Simulation summary

* SrIr2Ge2 (space group I4/mmm), (001) surface: r²SCAN workfunction 1.66 eV